Calculations on A15 GeNb₃ with DFT-r2SCAN yield a length of lattice vector a of 5.144 Å, a crystallographic density Dx of 8.574 g/cm3, an avg. NN distance rNN of 2.648 Å, a shortest Nb–neighbor distance in the first coordination shell of 2.572 Å and a longest Nb–neighbour distance in the first coordination sphere of 3.150 Å. When it is measured, a = 5.168 Å (cubic, X-ray diffraction) and the density is 8.47 g/cm³ (β-W type, X-ray density).

With DFT-PBEsol, we obtain for In2SbBi (space group P21/m) a length of lattice vector a of 4.866 Å, a cell length b of 4.831 Å, a c lattice constant of 9.679 Å, a crystallographic density Dx of 8.180 g/cm3, an avg. NN distance rNN of 3.038 Å and an angle β between the conventional lattice vectors a and c of 90.00 deg.

Calculations on Y2GeSiO7 (space group Cm) (-0.75% biaxial strain in the (010) plane) with DFT-PBEsol yield a calculated band gap of 4.3 eV.

Calculations on orthorhombic PdSe₂ (space group Pbca, orthorhombic) with vdW-DF-cx yield a N(E) within ~0.4 eV of EF of 0.575 states/eV per atom.

Calculations on CoO₆Zn₅ (space group P3m1, trigonal) (-1% equibiaxial strain in (0001)) with SevenNet-l3i5 (machine-learned potential) yield a volume per atom of 12 Å³/atom.

Calculations on InN₇Sc₄Y₂ (space group R3m, rhombohedral) with PET-MAD-S 1.6 (machine-learned potential) yield a Hill shear modulus of 128.5 GPa, a VRH Young's modulus of 309.8 GPa, an elastic stiffness c11 of 354.5 GPa, an elastic stiffness c12 of 88.67 GPa, an elastic stiffness c13 of 80.26 GPa and an elastic stiffness c33 of 370.9 GPa.

With DFT-PBEsol, we obtain for CoHgO₂ (space group R3m, rhombohedral) (remark: not the ground state) a crystallographic density Dx of 8.916 g/cm3, an avg. NN distance rNN of 1.916 Å, a length of lattice vector a of 2.992 Å, a c lattice constant of 21.01 Å and a mean bond length between the Co site and its 4 nearest neighbours of 1.799 Å.

With DFT (LDA), we obtain for C₂N₃Nb₃Ta₂ (space group Amm2, orthorhombic) (-1% equibiaxial strain in (001)) a N(E) within ~0.2 eV of EF of 0.462 states/eV per atom, an elastic strain energy of 5.108 meV per atom and an average in-plane normal stress (+ tensile, − compressive) of -7.795 GPa.

With DFT-PBE, we obtain for O₂V(R) (P = 3 GPa) a crystallographic density Dx of 4.662 g/cm3, an avg. NN distance rNN of 1.920 Å and a minimum distance from V to any other atom of 1.920 Å. As measured, VO2 (C4 (rutile type), P42/mnm) at ambient pressure has a density of 4.65 g/cm³.

With DFT-PBE, we obtain for TiB (space group Pnma) (+6.75% shear strain between [100] and [001]) a N(E) within ~0.2 eV of EF of 0.527 states/eV per atom, an elastic strain energy of 27.20 meV per atom and a τ_shear of 12.00 GPa.

With DFT-PBEsol, we obtain for Co₆RhRu (space group Pmm2, orthorhombic) (sheared by +1.8% between the [010] and [001] axes) a N(E) within ~0.2 eV of EF of 1.134 states/eV per atom, a spin polarization P close to the Fermi level of -10.27 %, a maximum site-projected spin moment of 1.636 μB, an elastic strain energy of 1.265 meV per atom and a τ_shear of 2.006 GPa.

With DFT-r2SCAN, we obtain for Au₂Ga (space group I4/mmm, tetragonal) a minimum optical phonon frequency ω_min at the Γ point (imaginary modes negative) of 77.70 cm^-1.